Relaxed structures from a DFT study of these cases:
- C on Si's site with added F near the interface of nitrided SiO2 on the polar faces of 4H-SiC
- C on Si's site near the interface of nitrided SiO2 on the polar faces of 4H-SiC

They can include metastable forms and reference structures, such as a clean host or a free molecule. Learned potentials proposed many of the starting structures, and made any amorphous part.

A periodic cell (C84FH3N13O62Si121, charge -3), relaxed in r2SCAN:
284
Lattice="11.0972 0 0 -0.4268 11.089 0 -0.4669 -0.38 26.8402" pbc="T T T"
C 7.982 0.708 0.531
C 2.02 2.065 0.709
C 3.281 7.292 0.689
C 0.203 7.955 0.679
C 10.123 2.947 0.791
C 6.332 6.524 0.754
N 4.998 1.383 0.906
C 1.209 5.064 0.851
N 8.367 8.789 0.871
N 5.399 9.569 0.852
N 2.443 10.255 0.925
N 10.536 10.975 0.881
N 7.086 3.617 0.955
N 4.187 4.291 0.957
N 9.242 5.832 0.989
Si 9.724 1.139 1.31
Si 6.672 1.91 1.348
Si 5.021 7.859 1.29
Si 1.989 8.556 1.331
Si 10.038 9.294 1.296
Si 7.097 10.009 1.256
Si 1.569 0.328 1.361
Si 3.753 2.595 1.365
Si 0.758 3.34 1.428
Si 8.767 4.145 1.432
Si 5.834 4.783 1.439
Si 2.938 5.519 1.427
Si 8.04 7.082 1.407
Si 4.133 10.763 1.361
Si -0.166 6.256 1.463
C 1.571 0.383 3.233
C 9.674 1.14 3.2
C 6.702 1.863 3.226
C 3.707 2.597 3.246
C 4.987 7.778 3.193
C 1.987 8.499 3.214
C 10.117 9.242 3.195
C 7.123 10.034 3.171
C 4.138 10.738 3.235
C 0.739 3.341 3.281
C 8.821 4.097 3.288
C 5.846 4.835 3.295
C 2.877 5.567 3.283
C -0.127 6.292 3.301
C 7.97 7.063 3.27
Si 8.829 10.493 3.847
Si 6.275 0.147 3.877
Si 3.282 0.874 3.889
Si 0.293 1.61 3.882
Si 8.397 2.361 3.89
Si 5.42 3.095 3.905
Si 2.448 3.834 3.917
Si 10.537 4.569 3.923
Si 7.546 5.336 3.93
Si 4.574 6.069 3.916
Si 1.584 6.786 3.906
Si 9.682 7.54 3.906
Si 6.692 8.305 3.869
Si 3.705 9.011 3.868
Si 0.715 9.741 3.868
C 0.721 9.735 5.742
C 8.83 10.485 5.739
C 6.281 0.146 5.76
C 3.289 0.877 5.762
C 0.294 1.611 5.754
C 8.4 2.362 5.769
C 5.425 3.099 5.781
C 2.442 3.837 5.786
C 10.536 4.576 5.786
C 7.544 5.334 5.8
C 4.571 6.071 5.793
C 1.579 6.782 5.776
C 9.679 7.536 5.776
C 6.687 8.291 5.768
C 3.705 9.009 5.758
Si 1.58 0.369 6.39
Si 9.681 1.122 6.391
Si 6.698 1.864 6.429
Si 3.719 2.598 6.419
Si 0.723 3.341 6.406
Si 8.822 4.093 6.413
Si 5.838 4.829 6.439
Si 2.866 5.565 6.433
Si -0.135 6.308 6.418
Si 7.971 7.06 6.431
Si 4.984 7.796 6.438
Si 1.995 8.505 6.412
Si 10.115 9.258 6.402
Si 7.125 10.009 6.423
Si 4.148 10.742 6.408
C 1.593 0.35 8.236
C 9.679 1.122 8.246
C 6.695 1.871 8.309
C 3.716 2.599 8.282
C 0.719 3.347 8.259
C 8.811 4.103 8.273
C 5.828 4.827 8.319
C 2.869 5.565 8.3
C -0.142 6.315 8.284
C 7.972 7.061 8.314
C 4.983 7.793 8.319
C 1.988 8.491 8.264
C 10.115 9.26 8.268
C 7.125 10.006 8.306
C 4.16 10.747 8.262
Si -0.11 -0.099 8.883
Si 2.002 2.062 8.862
Si 10.084 2.852 8.871
Si 7.117 3.598 8.948
Si 1.153 5.096 8.906
Si 9.26 5.819 8.941
Si 0.299 8.041 8.947
Si 7.988 0.643 8.961
Si 4.975 1.359 8.955
Si 4.115 4.31 8.97
Si 6.26 6.559 8.96
Si 3.273 7.302 8.992
Si 8.424 8.798 8.954
Si 5.403 9.516 8.989
Si 2.477 10.19 8.951
C -0.077 -0.001 10.729
C 1.886 2.022 10.691
C 10.054 2.888 10.709
C 2.746 9.922 10.655
C 8.001 0.672 10.846
C 7.117 3.604 10.835
C 1.144 5.119 10.762
C 9.266 5.827 10.834
C 6.28 6.544 10.848
C 8.49 8.827 10.846
C 4.961 1.346 10.853
C 4.097 4.247 10.875
C 3.3 7.192 10.892
C 0.309 8.044 10.852
C 5.505 9.487 10.888
Si 0.69 3.344 11.199
C 0.995 0.924 11.345
Si 8.846 4.089 11.442
Si 8.008 7.086 11.443
Si 9.805 1.191 11.476
Si 6.681 1.869 11.453
Si 3.593 2.495 11.509
Si 5.829 4.806 11.479
Si 2.836 5.501 11.506
Si -0.118 6.315 11.486
Si 4.992 7.761 11.502
Si 2.037 8.498 11.481
Si 10.221 9.375 11.484
Si 7.18 10.033 11.477
Si 4.138 10.683 11.479
F 1.857 0.119 12.079
C 0.733 3.347 12.923
C 6.674 1.899 13.33
C 8.006 7.085 13.313
C 9.737 1.203 13.358
C 8.891 4.081 13.361
C 5.882 4.838 13.388
C 2.822 5.519 13.437
C -0.136 6.292 13.431
C 4.976 7.741 13.429
C 1.96 8.53 13.416
C 10.16 9.36 13.421
C 7.135 10.039 13.372
C 4.093 10.735 13.435
C 3.636 2.586 13.453
Si 8.418 2.376 13.922
Si 2.188 3.772 13.944
Si -0.368 4.422 13.912
Si 7.643 5.348 13.913
Si 6.247 0.171 13.971
Si 0.385 1.848 14.011
Si 5.395 3.126 13.988
Si 4.544 5.985 14.045
Si 9.698 7.624 13.958
Si 6.705 8.293 13.974
Si 3.674 8.994 13.967
Si 8.847 10.59 13.953
Si 1.558 6.75 14.073
Si 3.24 0.893 14.263
Si 0.731 9.844 14.254
C 1.498 0.508 14.423
C 0.714 3.463 15.24
O 7.887 5.463 15.548
H 6.723 8.273 15.459
O 8.444 2.225 15.579
O 3.503 8.847 15.606
O 8.65 10.745 15.614
N 6.413 0.425 15.731
O 4.563 5.703 15.704
N 9.512 7.743 15.696
O 3.82 1.003 15.824
N 5.47 3.147 15.767
N 1.621 6.684 15.888
N 0.762 9.262 15.961
Si 8.032 0.772 16.189
H 0.709 3.477 16.331
Si 2.158 8.305 16.331
Si 5.237 1.518 16.357
Si 8.953 6.299 16.425
Si 5.02 4.512 16.715
O 10.279 5.386 16.763
Si -0.601 8.671 16.774
Si 0.583 6.147 17.175
O 8.029 0.888 17.786
O 3.912 3.925 17.813
O 6.091 5.177 17.763
O 8.205 6.77 17.764
O 0.004 7.553 17.813
O 2.66 8.219 17.865
O 9.753 9.588 17.906
O 5.135 1.618 17.997
Si 6.861 6.358 18.525
O 1.141 5.549 18.627
Si 4.056 2.596 18.732
O 5.947 7.689 18.698
O 0.292 0.615 18.83
O 2.614 1.882 18.904
Si 10.015 10.44 19.233
Si 7.657 0.398 19.259
Si 2.492 8.767 19.346
O 2.049 10.32 19.289
O 6.058 10.354 19.317
Si 1.768 0.67 19.497
Si 5.547 8.858 19.735
O 9.024 -0.226 19.831
O 7.413 5.833 19.955
Si 0.674 6.333 19.999
O 3.962 8.8 20.031
O 7.406 1.731 20.148
O 10.129 6.211 20.138
O 1.46 7.774 20.127
O 4.577 2.871 20.243
O -0.374 9.786 20.586
Si 8.787 5.528 20.748
O 8.908 3.898 20.868
O 1.503 0.813 21.117
O 6.259 8.467 21.133
Si 7.906 2.71 21.34
O 1.164 5.606 21.387
Si 5.107 2.631 21.736
Si 0.24 10.679 21.808
O 6.536 3.381 21.915
O 5.41 1.079 22.134
O 8.56 6.134 22.226
O 7.633 10.421 22.187
O 8.643 1.848 22.505
Si 6.622 9.212 22.498
O 10.563 0.111 22.745
O 3.981 3.122 22.774
O 1.265 9.908 22.805
Si 9.002 0.348 23.002
Si 1.271 5.775 22.981
O 5.316 9.819 23.225
O 2.319 6.924 23.427
Si 5.284 0.245 23.515
Si 7.718 6.605 23.494
O 7.32 8.158 23.461
O 1.819 4.379 23.564
O 6.385 5.699 23.663
O -0.118 6.128 23.721
O 3.729 0.223 23.881
Si 3.173 3.668 24.049
Si 2.037 10.363 24.16
O 8.662 0.03 24.573
O 4.572 7.32 24.644
O 6.164 0.869 24.743
O 4.189 4.688 24.785
Si 5.283 5.871 24.824
O 8.624 6.532 24.81
Si 2.976 7.52 24.773
O 2.566 9.057 24.923
O 1.502 0.139 25.116
O 2.64 2.532 25.066
Si 10.118 6.053 25.092
O -0.059 2.163 25.199
O 8.267 2.377 25.335
O 9.977 4.469 25.442
Si 7.614 0.868 25.51
Si 1.414 1.656 25.688
Si 9.73 2.915 25.823
O 2.533 6.698 26.104
O -0.291 7.153 26.101
O 6.116 5.895 26.195
H 0.791 4.69 26.602

A periodic cell (C84FH3N13O62Si121, charge -3), relaxed in r2SCAN:
284
Lattice="11.0972 0 0 -0.4268 11.089 0 -0.4669 -0.38 26.8402" pbc="T T T"
C 7.981 0.71 0.53
C 2.019 2.067 0.708
C 3.282 7.296 0.69
C 0.204 7.958 0.679
C 10.124 2.949 0.788
C 6.332 6.528 0.754
N 4.997 1.386 0.905
C 1.21 5.068 0.85
N 8.367 8.793 0.871
N 5.399 9.572 0.852
N 2.444 10.257 0.925
N 10.537 10.978 0.88
N 7.086 3.62 0.953
N 4.187 4.294 0.958
N 9.244 5.836 0.987
Si 9.723 1.142 1.308
Si 6.672 1.913 1.345
Si 5.02 7.863 1.292
Si 1.99 8.559 1.332
Si 10.038 9.297 1.296
Si 7.097 10.012 1.256
Si 1.57 0.33 1.361
Si 3.753 2.598 1.364
Si 0.758 3.344 1.425
Si 8.768 4.148 1.429
Si 5.834 4.787 1.437
Si 2.938 5.523 1.429
Si 8.041 7.086 1.406
Si 4.132 10.765 1.362
Si -0.164 6.26 1.463
C 1.572 0.386 3.232
C 9.674 1.143 3.196
C 6.701 1.865 3.222
C 3.706 2.601 3.245
C 4.987 7.782 3.195
C 1.988 8.503 3.216
C 10.117 9.245 3.194
C 7.121 10.037 3.171
C 4.137 10.741 3.236
C 0.739 3.345 3.278
C 8.822 4.101 3.282
C 5.848 4.839 3.292
C 2.877 5.573 3.285
C -0.125 6.295 3.301
C 7.97 7.066 3.268
Si 8.829 10.494 3.846
Si 6.272 0.15 3.88
Si 3.282 0.878 3.89
Si 0.293 1.613 3.879
Si 8.396 2.365 3.883
Si 5.421 3.099 3.9
Si 2.447 3.839 3.916
Si 10.538 4.571 3.922
Si 7.548 5.338 3.928
Si 4.576 6.072 3.916
Si 1.584 6.793 3.912
Si 9.681 7.541 3.904
Si 6.693 8.307 3.87
Si 3.704 9.016 3.871
Si 0.715 9.745 3.869
C 0.291 1.616 5.747
C 0.719 9.74 5.744
C 8.828 10.487 5.735
C 6.275 0.148 5.766
C 3.285 0.882 5.764
C 8.397 2.367 5.754
C 5.428 3.104 5.773
C 2.442 3.844 5.785
C 10.537 4.578 5.785
C 7.546 5.334 5.797
C 4.572 6.074 5.793
C 1.58 6.795 5.787
C 9.677 7.531 5.769
C 6.688 8.293 5.768
C 3.705 9.014 5.763
Si 1.569 0.376 6.389
Si 9.676 1.13 6.379
Si 6.702 1.87 6.425
Si 3.725 2.608 6.411
Si 0.724 3.34 6.403
Si 8.824 4.091 6.414
Si 5.842 4.831 6.438
Si 2.867 5.57 6.434
Si -0.136 6.309 6.421
Si 7.971 7.058 6.433
Si 4.986 7.799 6.436
Si 1.997 8.522 6.421
Si 10.11 9.25 6.398
Si 7.126 10.011 6.425
Si 4.14 10.745 6.416
C 1.557 0.365 8.236
C 9.669 1.138 8.216
C 10.111 9.234 8.245
C 6.702 1.872 8.299
C 3.732 2.614 8.264
C 0.728 3.344 8.259
C 8.82 4.099 8.275
C 5.834 4.829 8.314
C 2.869 5.573 8.304
C -0.137 6.309 8.288
C 7.968 7.056 8.312
C 4.982 7.796 8.318
C 1.998 8.523 8.294
C 7.123 10.008 8.309
C 4.14 10.747 8.288
Si 2.025 2.071 8.846
Si 10.91 -0.12 8.914
Si 10.093 2.836 8.864
Si 7.123 3.598 8.947
Si 1.154 5.082 8.907
Si 9.257 5.815 8.94
Si 0.284 8.041 8.947
Si 2.416 10.262 8.923
Si 7.999 0.641 8.963
Si 4.994 1.383 8.957
Si 4.128 4.322 8.982
Si 6.258 6.558 8.962
Si 3.269 7.305 8.974
Si 8.419 8.795 8.971
Si 5.408 9.523 8.983
C 10.155 10.871 10.617
C 2.102 1.985 10.666
C 10.085 2.823 10.709
C 5.004 1.402 10.84
C 7.133 3.615 10.835
C 1.159 5.047 10.763
C 9.262 5.804 10.832
C 6.238 6.545 10.85
C 0.27 8.031 10.849
C 2.439 10.355 10.78
C 7.923 0.67 10.852
C 4.126 4.318 10.884
C 3.236 7.333 10.875
C 8.363 8.73 10.859
C 5.39 9.523 10.881
Si 0.758 3.212 11.178
C 2.356 0.62 11.394
Si 9.694 1.108 11.411
Si 8.874 4.06 11.434
Si 6.675 1.893 11.462
Si 3.652 2.503 11.549
Si 5.834 4.821 11.481
Si 2.832 5.553 11.491
Si -0.117 6.277 11.477
Si 7.956 7.033 11.453
Si 4.959 7.79 11.502
Si 1.937 8.625 11.507
Si 10.081 9.302 11.455
Si 7.104 10.015 11.467
Si 4.072 10.813 11.54
F 1.213 0.297 12.093
C 0.755 3.256 12.909
C 9.747 1.173 13.334
C 6.681 1.9 13.341
C 7.991 7.057 13.324
C 8.904 4.059 13.351
C 5.893 4.841 13.395
C 2.815 5.533 13.421
C -0.135 6.265 13.419
C 4.956 7.742 13.426
C 1.938 8.558 13.418
C 10.133 9.33 13.418
C 7.113 10.024 13.367
C 3.671 2.62 13.484
C 4.1 10.745 13.461
Si 8.437 2.353 13.914
Si 2.202 3.762 13.919
Si -0.359 4.388 13.874
Si 7.651 5.325 13.92
Si 8.837 10.565 13.942
Si 6.254 0.171 13.984
Si 5.418 3.139 14.013
Si 4.541 5.98 14.042
Si 9.682 7.6 13.957
Si 6.691 8.278 13.975
Si 3.664 9.004 13.969
Si 0.395 1.826 14.082
Si 1.547 6.751 14.066
Si 3.257 0.907 14.243
Si 0.709 9.844 14.26
C 1.531 0.494 14.454
C 0.708 3.46 15.221
H 6.702 8.258 15.46
O 8.471 2.206 15.573
O 7.9 5.416 15.557
O 3.48 8.849 15.604
O 8.642 10.723 15.606
N 6.42 0.423 15.741
O 4.551 5.694 15.701
N 9.505 7.707 15.698
O 3.831 1.026 15.821
N 5.504 3.154 15.789
N 1.612 6.685 15.883
N 0.731 9.254 15.964
Si 8.04 0.761 16.189
H 0.694 3.506 16.31
Si 2.136 8.31 16.332
Si 5.245 1.523 16.365
Si 8.96 6.261 16.43
Si 5.021 4.513 16.722
O 10.295 5.361 16.769
Si -0.626 8.652 16.777
Si 0.584 6.144 17.179
O 8.044 0.882 17.787
O 3.908 3.921 17.812
O 6.076 5.19 17.776
O 8.22 6.735 17.771
O -0.005 7.543 17.818
O 2.644 8.224 17.863
O 9.726 9.567 17.912
O 5.139 1.615 18.007
Si 6.867 6.358 18.533
O 1.15 5.55 18.63
Si 4.055 2.593 18.734
O 5.975 7.704 18.693
O 0.3 0.589 18.808
O 2.611 1.881 18.906
Si 10.013 10.427 19.229
Si 7.665 0.404 19.261
Si 2.497 8.765 19.349
O 2.065 10.321 19.311
O 6.066 10.36 19.325
Si 1.767 0.665 19.494
Si 5.557 8.861 19.735
O 9.033 -0.214 19.84
O 7.412 5.837 19.968
Si 0.678 6.332 20.002
O 3.972 8.787 20.021
O 7.411 1.739 20.145
O 10.133 6.211 20.142
O 1.466 7.772 20.132
O 4.574 2.874 20.245
O -0.373 9.776 20.583
Si 8.79 5.532 20.754
O 8.911 3.902 20.874
O 1.482 0.818 21.11
O 6.259 8.466 21.137
Si 7.908 2.713 21.342
O 1.167 5.604 21.389
Si 5.108 2.633 21.737
Si 0.235 10.676 21.804
O 6.538 3.382 21.917
O 5.411 1.081 22.133
O 8.566 6.14 22.232
O 7.625 10.425 22.187
O 8.646 1.848 22.504
Si 6.618 9.214 22.501
O 10.559 0.098 22.746
O 3.984 3.123 22.778
O 1.268 9.913 22.799
Si 9 0.347 23.001
Si 1.273 5.776 22.982
O 5.311 9.82 23.228
O 2.32 6.926 23.428
Si 5.283 0.247 23.515
Si 7.72 6.61 23.498
O 7.32 8.163 23.466
O 1.821 4.381 23.568
O 6.388 5.702 23.664
O -0.116 6.13 23.723
O 3.728 0.229 23.881
Si 3.175 3.67 24.051
Si 2.037 10.367 24.156
O 8.661 0.031 24.573
O 4.573 7.323 24.642
O 6.163 0.871 24.742
O 4.19 4.691 24.788
Si 5.284 5.875 24.823
O 8.625 6.537 24.814
Si 2.976 7.524 24.773
O 2.566 9.06 24.92
O 1.501 0.141 25.114
O 2.642 2.535 25.069
Si 10.119 6.056 25.093
O -0.058 2.165 25.197
O 8.267 2.379 25.334
O 9.978 4.471 25.442
Si 7.613 0.871 25.508
Si 1.415 1.658 25.687
Si 9.731 2.917 25.82
O 2.535 6.704 26.105
O -0.288 7.156 26.101
O 6.116 5.902 26.195
H 0.795 4.695 26.601

A periodic cell (C84FH3N13O62Si121, charge -2, net moment 1 μB), relaxed in r2SCAN:
284
Lattice="11.0972 0 0 -0.4268 11.089 0 -0.4669 -0.38 26.8402" pbc="T T T"
C 7.98 0.711 0.532
C 2.018 2.069 0.71
C 3.279 7.296 0.688
C 0.201 7.959 0.678
C 10.121 2.95 0.79
C 6.332 6.528 0.754
N 4.997 1.387 0.908
C 1.208 5.069 0.853
N 8.366 8.794 0.874
N 5.398 9.573 0.853
N 2.442 10.259 0.928
N 10.535 10.98 0.884
N 7.085 3.621 0.957
N 4.186 4.295 0.961
N 9.241 5.836 0.993
Si 9.721 1.144 1.306
Si 6.672 1.914 1.343
Si 5.019 7.863 1.284
Si 1.988 8.56 1.327
Si 10.037 9.298 1.292
Si 7.096 10.014 1.252
Si 1.568 0.332 1.359
Si 3.751 2.599 1.36
Si 0.756 3.344 1.424
Si 8.766 4.148 1.428
Si 5.833 4.787 1.436
Si 2.937 5.524 1.425
Si 8.04 7.087 1.405
Si 4.132 10.767 1.357
Si -0.167 6.261 1.461
C 1.569 0.387 3.235
C 9.672 1.145 3.2
C 6.701 1.868 3.227
C 3.705 2.602 3.247
C 4.986 7.782 3.192
C 1.986 8.504 3.215
C 10.116 9.248 3.196
C 7.121 10.038 3.172
C 4.136 10.742 3.235
C 0.736 3.346 3.281
C 8.819 4.101 3.288
C 5.846 4.839 3.296
C 2.876 5.572 3.283
C -0.129 6.298 3.303
C 7.97 7.068 3.273
Si 8.828 10.497 3.843
Si 6.272 0.151 3.873
Si 3.281 0.879 3.884
Si 0.29 1.615 3.877
Si 8.395 2.366 3.885
Si 5.418 3.1 3.899
Si 2.446 3.839 3.911
Si 10.535 4.574 3.918
Si 7.545 5.341 3.926
Si 4.573 6.074 3.911
Si 1.582 6.791 3.902
Si 9.681 7.548 3.905
Si 6.69 8.309 3.865
Si 3.703 9.015 3.863
Si 0.713 9.746 3.865
C 0.719 9.74 5.745
C 8.827 10.491 5.741
C 6.277 0.15 5.76
C 3.287 0.882 5.762
C 0.289 1.617 5.754
C 8.396 2.368 5.769
C 5.422 3.105 5.781
C 2.438 3.843 5.785
C 10.531 4.584 5.785
C 7.542 5.34 5.801
C 4.569 6.075 5.793
C 1.577 6.789 5.777
C 9.678 7.546 5.783
C 6.684 8.296 5.767
C 3.703 9.013 5.758
Si 1.579 0.373 6.381
Si 9.676 1.128 6.381
Si 6.695 1.869 6.421
Si 3.717 2.604 6.409
Si 0.719 3.349 6.394
Si 8.818 4.099 6.408
Si 5.836 4.835 6.434
Si 2.864 5.57 6.426
Si -0.136 6.315 6.414
Si 7.968 7.067 6.428
Si 4.981 7.8 6.433
Si 1.995 8.511 6.408
Si 10.113 9.269 6.403
Si 7.121 10.012 6.416
Si 4.144 10.743 6.403
C 1.59 0.36 8.233
C 9.671 1.129 8.245
C 6.69 1.875 8.307
C 3.717 2.607 8.278
C 0.713 3.357 8.254
C 8.808 4.108 8.273
C 5.828 4.832 8.318
C 2.868 5.568 8.298
C -0.144 6.322 8.284
C 7.971 7.067 8.315
C 4.981 7.795 8.319
C 1.989 8.496 8.266
C 10.115 9.275 8.284
C 7.122 10.007 8.304
C 4.156 10.747 8.264
Si 2.002 2.08 8.826
Si -0.115 -0.078 8.873
Si 7.977 0.643 8.941
Si 10.078 2.859 8.862
Si 7.114 3.602 8.943
Si 1.152 5.104 8.897
Si 9.258 5.825 8.937
Si 0.301 8.046 8.947
Si 4.973 1.359 8.95
Si 4.117 4.317 8.964
Si 6.259 6.563 8.958
Si 3.272 7.301 8.987
Si 8.421 8.801 8.954
Si 5.402 9.515 8.983
Si 2.475 10.193 8.954
C 1.901 2.022 10.673
C 10.052 2.879 10.709
C 2.719 9.943 10.67
C -0.053 0.048 10.759
C 7.985 0.657 10.836
C 7.117 3.602 10.832
C 1.146 5.113 10.759
C 9.267 5.827 10.831
C 6.282 6.545 10.848
C 8.494 8.834 10.85
C 4.965 1.341 10.851
C 4.1 4.249 10.873
C 3.297 7.194 10.889
C 0.312 8.044 10.852
C 5.495 9.483 10.886
C 1.192 0.791 11.135
Si 0.684 3.357 11.187
Si 8.841 4.094 11.44
Si 8.009 7.085 11.446
Si 9.703 1.194 11.453
Si 6.672 1.873 11.456
Si 3.62 2.501 11.511
Si 5.833 4.808 11.48
Si 2.84 5.503 11.506
Si -0.12 6.314 11.486
Si 4.99 7.756 11.505
Si 2.039 8.5 11.485
Si 10.228 9.365 11.498
Si 7.167 10.016 11.482
Si 4.132 10.678 11.484
F 1.852 0.197 12.135
C 0.732 3.288 12.912
C 9.742 1.196 13.344
C 6.676 1.892 13.329
C 8.005 7.08 13.313
C 8.89 4.073 13.354
C 5.883 4.832 13.387
C 2.818 5.508 13.433
C -0.133 6.277 13.426
C 4.972 7.733 13.43
C 1.957 8.524 13.419
C 10.16 9.354 13.425
C 7.13 10.032 13.374
C 4.089 10.729 13.44
C 3.639 2.575 13.452
Si 8.418 2.372 13.923
Si 2.189 3.756 13.926
Si -0.371 4.407 13.893
Si 7.643 5.343 13.916
Si 6.245 0.166 13.979
Si 5.401 3.123 13.996
Si 4.543 5.976 14.049
Si 9.695 7.612 13.965
Si 6.701 8.284 13.98
Si 3.671 8.986 13.974
Si 8.843 10.58 13.956
Si 0.379 1.843 14.091
Si 1.558 6.742 14.082
Si 3.246 0.886 14.282
Si 0.73 9.826 14.277
C 1.498 0.495 14.445
C 0.702 3.458 15.23
O 7.894 5.452 15.545
H 6.721 8.267 15.464
O 8.452 2.217 15.574
O 3.5 8.839 15.61
O 8.652 10.747 15.609
N 6.415 0.424 15.732
O 4.558 5.694 15.702
N 9.511 7.735 15.696
O 3.824 1.005 15.834
N 5.474 3.145 15.768
N 1.621 6.671 15.89
N 0.761 9.246 15.969
Si 8.032 0.768 16.198
H 0.695 3.487 16.319
Si 2.16 8.291 16.344
Si 5.243 1.519 16.37
Si 8.957 6.287 16.43
Si 5.021 4.51 16.724
O 10.288 5.375 16.75
Si -0.608 8.663 16.785
Si 0.583 6.14 17.187
O 8.029 0.887 17.789
O 3.911 3.919 17.811
O 6.094 5.178 17.76
O 8.211 6.758 17.765
O -0.002 7.544 17.816
O 2.66 8.203 17.872
O 9.748 9.585 17.906
O 5.143 1.621 18.004
Si 6.865 6.355 18.533
O 1.141 5.542 18.632
Si 4.059 2.595 18.743
O 5.956 7.69 18.695
O 0.301 0.604 18.822
O 2.62 1.873 18.902
Si 10.019 10.436 19.236
Si 7.659 0.398 19.268
O 2.056 10.31 19.288
O 6.062 10.352 19.316
Si 2.497 8.758 19.356
Si 1.774 0.66 19.499
Si 5.554 8.855 19.738
O 9.03 -0.223 19.832
O 7.417 5.828 19.958
Si 0.677 6.323 20.012
O 3.968 8.791 20.032
O 10.133 6.205 20.14
O 1.462 7.765 20.131
O 7.407 1.732 20.151
O 4.579 2.878 20.248
O -0.37 9.78 20.585
Si 8.79 5.524 20.756
O 8.911 3.895 20.872
O 1.505 0.805 21.116
O 6.268 8.464 21.133
Si 7.908 2.71 21.346
O 1.169 5.596 21.395
Si 5.109 2.635 21.744
Si 0.242 10.673 21.811
O 6.539 3.382 21.92
O 5.408 1.081 22.135
O 8.562 6.134 22.23
O 7.633 10.421 22.187
O 8.645 1.847 22.509
Si 6.624 9.212 22.5
O 10.565 0.106 22.745
O 3.982 3.127 22.78
O 1.266 9.904 22.808
Si 9.005 0.346 23.003
Si 1.275 5.773 22.988
O 5.313 9.818 23.221
O 2.326 6.922 23.429
Si 5.282 0.243 23.514
Si 7.717 6.607 23.497
O 7.32 8.16 23.465
O 1.819 4.379 23.578
O 6.385 5.7 23.665
O -0.114 6.132 23.724
O 3.728 0.222 23.884
Si 3.176 3.669 24.057
Si 2.037 10.361 24.163
O 8.665 0.03 24.575
O 6.163 0.866 24.744
O 4.574 7.322 24.66
O 4.191 4.688 24.796
Si 5.286 5.872 24.827
O 8.623 6.533 24.814
Si 2.977 7.52 24.775
O 2.565 9.056 24.93
O 1.502 0.138 25.12
O 2.645 2.531 25.075
Si 10.118 6.056 25.091
O -0.059 2.165 25.2
O 8.265 2.38 25.337
O 9.979 4.473 25.448
Si 7.613 0.87 25.504
Si 1.415 1.656 25.685
Si 9.729 2.918 25.818
O 2.527 6.698 26.107
O -0.293 7.156 26.104
O 6.122 5.893 26.2
H 0.789 4.695 26.604
